Calculated properties

According to PBEsol, a neutral H vacancy in Ba8Sb4OH2 (space group I4/mmm) (30-atom cell, from the pure elements) has a ΔEf of 1.03 eV.

At the HISS level, Br3 Cs1 Mn1(10-10) surface (space group P63/mmc) (slab thickness = 13.1 Å) (remark: not the ground state) shows a total magnetic moment per atom of 1.00 μB/atom.

According to MS-PBEl, a (101) surface slab of Cu4 Ni2 Y1 (thickness: approx. 8 Å, indexing: ordered cell, substitution: Ag for outermost Cu) has a workfunction of 4.42 eV.

According to PBEsol, TaV8Mo (space group C2/m) has a theoretical E_gap of 0.00 eV.

At the LDA level, Al3 As4 Ga2 P1 (space group R3m) (remark: doubtful: it includes the strain energy of another functional's geometry) shows a formation enthalpy of -0.42 eV/atom.

At the PET-OMat-S (machine-learned potential) level, boron-site chlorine in B6 K1 (space group Pm-3m) (1/24 substitution) shows a substitutional energy of 1.04 eV.

At the LDA level, P substituting for V (site 2 of 3) in Ba5V5O14 (space group P-3m1) (1 in 5) (remark: doubtful: it includes the strain energy of another functional's geometry) shows a substitutional energy of 3.38 eV.

According to EAM (force field), Al7 Ta6 (space group R-3m) (remark: without LO-TO splitting) has a highest phonon wavenumber at q = 0 (without LO–TO splitting) of 415 1/cm.

At the HSE06 level, Ag1 S2 Y1(100) surface (space group C2) (slab thickness = 13.3 Å) shows a CBM depth below vacuum of 3.94 eV.

At the HSE06 level, Ba1 Mg1 Pd1 Sr1(11-20) surface (space group R3m) (slab thickness = 9.1 Å) shows a density of states within about 0.2 eV of the Fermi energy of 0.554 states/eV per atom.

According to r²SCAN+SOC, bismuth-site ruthenium in Bi2 O6 Sr1 (space group P-31m) (doped with 25% ruthenium) has a cell spin magnetic moment of 2.989 μB, a largest atomic spin magnetic moment of 1.966 μB and a max. abs. orbital moment on a single atom of 0.026 μB.

At the HSE06 level, Co5 Hf1 (space group F-43m) shows a density of states within about 0.4 eV of the Fermi energy of 0.617 states/eV per atom.

According to HISS, the (010) surface of Ba3Pd2Cu2 (space group C2/m) (8.7 Å film) has a density of states within about 0.2 eV of the Fermi energy of 0.502 states/eV per atom.

According to TM, Mg4 Pt2 Y1 (space group P42/mnm) has a density of states within about 0.4 eV of the Fermi energy of 0.518 states/eV per atom.

According to r²SCAN, B substituting for C in MnC4N6 (space group P42/mnm) (12.5% B) (remark: not the ground state) has a theoretical width of the largest electronic gap close to EF of 1.142 eV and a theoretical HOMO-LUMO gap of 1.142 eV.

At the r²SCAN level, a free-standing 2D crystal of Ga4 In2 Se1 Te5 shows a unit-cell parameter a of 4.123 Å, a length of lattice vector b of 24.22 Å and a vertical distance between the top and bottom atoms of 5.388 Å.

According to r²SCAN+SOC, Ba2 Mg4 Sb1 Sn3 (space group P-4m2) (remark: doubtful) has a density of states within about 0.4 eV of the Fermi energy of 0.210 states/eV per atom.

According to HSE06, Co2 Fe2 Ni1(100) surface (space group I4mm) (slab thickness = 7.4 Å) (remark: doubtful: the run may have ended in a false, metastable or unconverged electronic or spin state) has a density of states within about 0.2 eV of the Fermi energy of 0.321 states/eV per atom, a spin polarization ratio near the Fermi energy of -29.84 % and a largest atomic spin magnetic moment of 3.245 μB.

According to SCAN0, zinc-site mercury in Cu2 S4 Sn1 Zn1 (space group I-42m) (1/4 substitution) has a theoretical width of the largest electronic gap close to EF of 1.887 eV and a theoretical HOMO-LUMO gap of 1.887 eV.

At the r²SCAN level, the (110) surface of Nb4Mn5Al (space group P4/mmm) (8.6 Å film) shows a total magnetic moment per atom of 0.65 μB/atom.

According to vdW-DF-cx, a sheet of WMo2S5Te (space group Cm) (1 layer) (remark: doubtful: it includes the strain energy of another functional's geometry) has a formation enthalpy of -0.85 eV/atom.

According to HSE06, F1 Mo3 N17 Sc15 (space group P1) has a density of states within about 0.4 eV of the Fermi energy of 0.218 states/eV per atom.

According to r²SCAN, C1 Mo2 Pt1(10-10) surface (space group P-3m1) (slab thickness = 10.0 Å) has a density of states within about 0.2 eV of the Fermi energy of 0.647 states/eV per atom.

At the optPBE-vdW level, MgTbNi (space group Cmcm) shows a density of states within about 0.2 eV of the Fermi energy of 2.760 states/eV per atom, a spin polarization ratio near the Fermi energy of -75.30 % and a largest atomic spin magnetic moment of 5.740 μB.